Simulation summary

AlN (aluminum nitride), Al-on-N antisite, total magnetic moment 3 μB for q = +1 and 2 μB for q = 0 / DFT-r2SCAN (remark: such values missed their lab check) / luminescence band width at 0 K for capture of a hole by the defect with charge 0: 0.48 eV
Pca2_1 HfO$_{2}$ (011) slab in vacuum (8 cation layers), polar along c, peroxide formed by adding 3 O to each face of the 37 Å² cell / r²SCAN+rVV10 (remark: not checked against measurements; the bare film is only metastable) / ionisation potential shift relative to the clean slab (measured from the bulk valence band maximum, averaged over the two faces): 2.12 eV
pristine α-Al$_{2}$O$_{3}$(1$\bar{1}$02), etch step CHF3(g) → CHF2 (on 1 Al and 1 O) + F (on 1 Al) (CHF3 breaking its C-F bond), A$_{cell}$ = 1.22 nm² / HSE06-D3(BJ)//r²SCAN+rVV10 / calculated pre-reaction bandgap of the thin slab with surface states: 5.74 eV / pre-reaction highest occupied energy level of the slab with respect to vacuum: -7.38 eV / E$_{LUMO}$ (slab, before reaction, vs. vacuum): -1.64 eV / calculated transition-state bandgap of the thin slab with surface states: 3.98 eV / calculated band gap of the thin slab with adsorbed products, including surface states: 5.69 eV
3-atom bismuth nucleus on the clean GaN(10$\bar{1}$0) surface, lowest-energy geometry found, no chemical reaction with the support / DFT-PBEsol (remark: the same calculation in r2SCAN+rVV10 missed its lab check) / −E$_{form}$ per atom of the adsorbed cluster, relative to isolated adatoms (positive = stable): 0.74 eV / energy cost of splitting off one atom as an isolated adatom: 0.61 eV / E$_{b}$ = (E$_{slab}$ + n E$_{atom}$ − E$_{cluster}$/slab)/n: 2.94 eV
the reaction Pt(CH3)2(cod)* → Pt(CH2)(CH3)(cod)* + H* on Pt(111), cod: 1,5-cyclooctadiene / RPBE//rev-vdW-DF2 (remark: this method puts whole depositions too far uphill; an adsorbate's ring lies on the surface, and has nearly left its metal) / reaction energy with each species adsorbed separately: 0.12 eV
the reaction CH3OH* → CH3O* + H* on Mo(321) precovered with 1.2 C6H6 per nm², 1.67 nm² cell / optB88-vdW//rev-vdW-DF2 (remark: the same calculation in rev-vdW-DF2 missed its lab check on clean surfaces' barriers) / energy barrier for the surface reaction from the adsorbed initial state: 0.35 eV / reverse reaction barrier with respect to separately adsorbed products: 2.20 eV
clean Ge(111)-2×2 with adatoms, reaction P(SiH3)3(g) → P(SiH3)2* + SiH3* (dissociative adsorption; P(SiH3)2 goes to the Ge adatom and SiH3 to the Ge rest atom) at an adatom and the nearest rest atom (bare Ge and bare Ge), 1.66 nm² cell / RPBE//r²SCAN+rVV10 (remark: not checked against measurements) / E$_{ads}$ of the unreacted molecule (negative = bound): 0.58 eV / reaction energy ΔE, separated reactants → product: -0.45 eV
HfSiO$_{4}$ (hafnium silicate) [I4$_{1}$/amd, #141], O vacancy neighboring an Al dopant on a Si site, charge 0, spin 1/2, about Cs symmetry, nucleus: Hf with 8 O at 2.11 to 2.28 Å, 3.63 Å from the atom with the most spin / DFT-HSE06 (remark: the isotropic part lacks core polarization) / isotropic component of the ¹⁷⁷Hf hyperfine tensor: 23.3 MHz / ¹⁷⁷Hf anisotropic hyperfine parameter b (A∥ = a + 2b): 1.40 MHz
Si$_{3}$N$_{4}$(0001) (β phase, NH$_{2}$: 6.0 nm⁻², NH: 6.0 nm⁻²), C atom (in a molecule with no bond to the surface; bonded to O and 3 C; C-O 1.43 Å, C-C 1.52 to 1.53 Å; one of 3 alike) of intact adsorbed Hf(OtBu)4, at a coverage of 0.67/nm² / PBEsol ΔSCF on r²SCAN+rVV10 geometries (remark: not checked against measurements) / core-level C 1s binding-energy shift (relative to C bonded to O and 3 C in gaseous Hf(OtBu)4): -0.72 eV
rutile titanium dioxide, Tc dopant on a Ti site, total magnetic moment 1 μB for q = +2 and 2 μB for q = +1 / r²SCAN + one-dimensional multiphonon theory with HSE06 coupling (remark: depends on the cell's size; the host also self-traps holes; from an extrapolated curve; depends on where the coupling is taken; such values missed their lab check badly, and real capture can be far faster) / direct NMP hole capture cross section, 300 K, charge state +1: 2.1e-15 cm²
Ni$_{2}$Al$_{3}$ [P$\bar{3}$m1, #164], Os diffusing by the vacancy mechanism, Al-substitutional, in a pair with V_Al, rich limits at Δμ$_{i}$ = 0 or zero vacancy formation energy, whichever is reached first, without other compounds / PBEsol on r²SCAN geometries (remark: the same calculation in r2SCAN missed its lab check; diffusion in real samples may be far faster) / diffusion activation energy at the equilibrium vacancy concentration under Ni-rich conditions: 3.25 eV / diffusion activation energy at the equilibrium vacancy concentration under Al-rich conditions: 4.28 eV
Zr [P63/mmc], in shear on (0001) along [1-100], other stresses relaxed / DFT-r2SCAN / lowest vibrational frequency of a small supercell strained 15.8% in shear (rigid translations removed, imaginary shown as negative): 1.19 THz
a shorted capacitor of wurtzite Al0.67Sc0.33N (0001) between Ti-ended TiN(111) electrodes, 8 cation planes thick, ordered alloy with zigzag chains of the rarer cation, rock-salt TiN strained to fit the film, abrupt single-domain model, polarized from bottom to top, with one N moved from the film's outermost layer into the electrode at the top interface, one per 55 Å², neutral cell / PBEsol on r²SCAN+rVV10 geometries (remark: not checked against measurements; the electrode is strained by up to 5.6%) / film-to-electrode N transfer energy ΔE: 7.99 eV
the transition state of the gas-phase ligand exchange TiF4 + SnCl4 → TiClF3 + SnCl3F, singlet path, step 1 of 2 / ωB97X-D3(BJ) / modulus of the imaginary frequency ω‡: 32 cm⁻¹ / sum of Hirshfeld atomic charges Σq over the fragment from reactant 1: -0.09 e
interstitial O near the interface of SiO2 on the polar faces of 4H-SiC, 5.0 Å into the amorphous SiO2 from interface 2, the C face, (000-1), of 4H-SiC against SiO2, bonded to 2 Si at charge 0, bonded to 2 Si at charge -2 / HISS (remark: one site in one model; shallow levels aren't counted; includes a wider rearrangement of the stack; the defect moves or rebonds away from this site; its depth differs with its charge) / thermodynamically stable charge state with E$_{F}$ at the 4H-SiC valence band maximum: 0.00 e / equilibrium charge state at E$_{F}$ = E$_{C}$ in 4H-SiC: -2 e
zinc blende GeSi, Fe interstitial, ordered cell, 1 × 10²⁰ defects per cm³, each with charge +1 and 3 unpaired electrons, no phonon scattering by free carriers / r²SCAN + T-matrix and Boltzmann transport (remark: this method missed its lab check on dopants that give free carriers; leaves out scattering by the defect's spin or reorientation; rough, as its electronic state depends on the k-points; the real, disordered material conducts heat much less well) / avg. phonon-defect scattering rate (ΔIFC only, f = 0.5 THz): 0.0040 ns⁻¹ / avg. phonon-defect scattering rate (ΔIFC only, f = 1 THz): 0.077 ns⁻¹ / avg. phonon-defect scattering rate (ΔIFC only, f = 1.5 THz): 0.59 ns⁻¹ / avg. phonon-defect scattering rate (ΔIFC only, f = 2 THz): 11 ns⁻¹ / avg. phonon-defect scattering rate (ΔIFC only, f = 3 THz): 41 ns⁻¹ / avg. phonon-defect scattering rate (ΔIFC only, f = 4 THz): 24 ns⁻¹
gaseous PMe2(SiMe3), name: dimethyl(trimethylsilyl)phosphine / binary-encounter-Bethe (BEB) theory on Hartree-Fock orbitals with an ωB97M-V threshold (remark: not checked against measurements) / electron-impact total ionization cross section (TICS) at 70 eV: 21.7 Å² / electron-impact total ionization cross section (TICS) at 100 eV: 20.7 Å² / electron-impact total ionization cross section (TICS) at 200 eV: 15.9 Å² / electron-impact total ionization cross section (TICS) at 500 eV: 9.10 Å² / electron-impact total ionization cross section (TICS) at 1000 eV: 5.46 Å²
(10$\bar{1}$4)-oriented MgCl$_{2}$ surface, reaction Mg(OH)2* → Mg vacancy + Mg(OH)2(g) at a top Mg atom (originally bonded to 5 Cl), 1.56 nm² slab cell / RPBE//r²SCAN+rVV10 (remark: not checked against measurements) / desorption energy of the volatile etch product: 3.68 eV
AlH(CH3) adsorbed on Al-terminated Al3Ta(110) precovered with 5.7 I per nm², 1.4 nm² cell / optB88-vdW//rev-vdW-DF2 (remark: the same calculation in rev-vdW-DF2 missed its lab check on clean surfaces; the layer rearranges into a higher form than its reference, and a lower one may exist; an adsorbed state may be short-lived) / reaction energy for formation from Al(s) and CH$_{4}$(g): -0.29 eV / shift in adsorption energy vs. the clean surface (positive if weaker): -0.24 eV
uncovered GaAs (110) crystal face, etch step *GaBr + Br2(g) → *GaBr-Br + Br (on 1 As), where Br is shared with Ga (Br2 splitting its Br-Br bond; once the site has reacted with 1 Br2), A$_{cell}$ = 1.35 nm² / r²SCAN+rVV10 (remark: the molecule first splits at other atoms; the saddle covers only a later part of the step; so low a frequency is only rough) / TS imag. freq. (lower limit): 85 cm⁻¹
reaction (CH3)2NNH2* → N(CH3)2* + NH2* on Rh(111) precovered with 1.3 hfac per nm², 1.57 nm² cell, hfac: hexafluoroacetylacetonate / r²SCAN+rVV10//rev-vdW-DF2 (remark: the same calculation in rev-vdW-DF2 missed its lab check on clean surfaces' barriers; the slab's lower magnetic state isn't used) / energy barrier for the surface reaction from the adsorbed initial state: 0.71 eV
OH-terminated amorphous InGaZnO$_{4}$ (6.9 OH nm⁻²), band of the O-H stretch of weakly hydrogen-bonded OH bonded to Ga (one mode per cell) at the reacting site after the step O-H* + AlMe3 → O-AlMe2* + CH4, 1.2 nm² per periodic cell / rev-vdW-DF2 (remark: not checked against measurements; one small patch, and a learned potential made the glass; the product may have lower forms) / IR intensity per cell with the field normal to the surface: 15 km/mol
cubic yttrium oxide [Ia$\bar{3}$, #206], Y vacancy, 6-coordinate Y site, mean Y–O bond length 2.28 Å, spin-only moments 1 μB (charge -2) and 0 μB (charge -3) / HISS (remark: one charge is never the lowest (negative U); the host also self-traps holes; such values missed their lab check) / E$_{em}$^vert (h⁺ capture, initial q = -3): 0.81 eV / Franck-Condon photoionization energy for hole release from charge -2: 3.69 eV
bilayer of HfSSe (Se-Hf-S from the bottom) on GaSe with its upper layer shifted 1/6 of the cell's long diagonal from AbbA AbC stacking, sites lettered bottom to top, anions in capitals, strained to a common lattice, AbbA BcA at 1/3 / r²SCAN+rVV10 (remark: not checked against measurements) / stacking energy ΔE referenced to AbbA BcA: 44.62 meV per unit cell / interlayer distance between facing atomic planes: 3.570 Å / change in electrostatic potential from the bottom vacuum to the top vacuum: -17.0 mV